DFT results

formula  space group  case  theory  remark  result
Ta2WVTe8  P3m1  +1.6% biaxial strain in the (0001) plane  rev-vdW-DF2  doubtful  net spin moment 0.08 μ_B/atom
AuNiBa₆  P3̄1c, trigonal  -  r2SCAN  -  second-order elastic constant C33 28.09 GPa; second-order elastic constant C44 6.64 GPa; Poisson's ratio (Hill) 0.259; longitudinal acoustic velocity (polycrystalline average) 2.256 km/s; isotropic aggregate VS 1.287 km/s; Debye temperature (elastic) 114.8 K
CuGeF6  P-3  -  PBEsol  doubtful  net spin moment 0.04 μ_B/atom
Bi₂Ni₈P  Immm, orthorhombic  -  PET-OMat-S (machine-learned potential)  -  Voigt–Reuss–Hill shear modulus 28.84 GPa; VRH-averaged elastic modulus E 80.60 GPa; Poisson's ratio (Hill) 0.398; longitudinal acoustic velocity (polycrystalline average) 4.102 km/s; isotropic aggregate VS 1.692 km/s; Debye temperature (elastic) 237.9 K